Calculated properties

C19H17Cl2PPd (space group P-1) by HSE06 hybrid DFT → calculated band gap 3.46 eV